- Bi2CuFeO6 [R3]: r2SCAN+U net magnetic moment μ 0.3 μB per atom
- Pd3CaBa3Si20 [Pm-3n]: r²SCAN net magnetic moment μ 0.0 μB per atom
- Ti2Nb2In [P4/nmm]: r²SCAN net magnetic moment μ 0.0 μB per atom
- WTaHfGe [Cmcm]: r²SCAN net magnetic moment μ 0.0 μB per atom
- InTlCa2 [Fm-3m]: r²SCAN net magnetic moment μ 0.0 μB per atom
- nickel stannate (NiSnO3) [R-3]: r2SCAN+U net magnetic moment μ 0.0 μB per atom
- Zr4MgN6 [C2/m]: GGA-PBEsol net magnetic moment μ 0.0 μB per atom
- Ba3Bi4O12 [Im-3]: GGA-PBEsol net magnetic moment μ 0.0 μB per atom